First-principles data

CoRuSrAs2 (No. 119), point defect Ba_Sr, substitution level 1/5; HSEsol; density of states within about 0.4 eV of the Fermi energy 0.288 states/eV per atom
infinite-layer CuSrO2 (No. 123), point defect Sn_Cu, substitution level 1/8; PBEsol; density of states within about 0.4 eV of the Fermi energy 0.131 states/eV per atom
ordered Sn0.25Si0.75 (No. 6), point defect Pb_Sn (site 3 of 3), substitution level 1/6; PBEsol; density of states within about 0.4 eV of the Fermi energy 0.172 states/eV per atom
HfMoN2 (P312), Bi substituting for Mo (site 3 of 3), 1 in 9; r²SCAN+SOC; density of states within about 0.4 eV of the Fermi energy 0.318 states/eV per atom
PdSrSb (No. 194), point defect Sn_Sb, substitution level 1/8; LDA; density of states within about 0.4 eV of the Fermi energy 0.675 states/eV per atom
Nb9Te16Se2 (Cm), middle pair; vdW-DF2; density of states within about 0.4 eV of the Fermi energy 0.500 states/eV per atom
Al8C3N4 (No. 166); optPBE-vdW; density of states within about 0.4 eV of the Fermi energy 0.086 states/eV per atom
Ca2Pt3AgGe4 (P-4m2); rVV10; density of states within about 0.4 eV of the Fermi energy 0.456 states/eV per atom
MnSnSb2O8 (Cmmm), neutral Sn-on-Sb antisite, 24-atom cell; HSE06 (remark: not the ground state); density of states within about 0.4 eV of the Fermi energy 0.026 states/eV per atom; spin polarization P close to the Fermi level 93.94 %; M_tot per cell 9 μ_B; max. atomic spin moment ms 4.355 μ_B
Ga2Al16Rh15Ir3 (No. 12), close dopant pair; r²SCAN+SOC; density of states within about 0.4 eV of the Fermi energy 0.331 states/eV per atom
Al4NiRu3 (No. 139), point defect Fe_Ni, substitution level 1/4; r2SCAN; density of states within about 0.4 eV of the Fermi energy 0.428 states/eV per atom; spin polarization P close to the Fermi level -11.57 %; M_tot per cell 3.061 μ_B; max. atomic spin moment ms 2.728 μ_B
Ti2ZrHfN4 (No. 166), point defect O_N (next to 3 Hf and 3 Ti), 25% O substitution; LDA (VWN); density of states within about 0.4 eV of the Fermi energy 0.416 states/eV per atom
Pd3Mo (No. 139), neutral point defect Mo_Pd (site 2 of 2), simulation box of 36 atoms; LDA; density of states within about 0.4 eV of the Fermi energy 0.854 states/eV per atom
YSc2O4 (Cmcm), neutral O vacancy (next to 4 Sc), 42-atom cell; HSEsol; density of states within about 0.4 eV of the Fermi energy 0.151 states/eV per atom
InBi4Te7 (P-3m1); r²SCAN+D3(BJ); density of states within about 0.4 eV of the Fermi energy 0.207 states/eV per atom
Ti3TaC2 (P63/mmc), F substituting for C, 1 in 16; HSE06; density of states within about 0.4 eV of the Fermi energy 0.463 states/eV per atom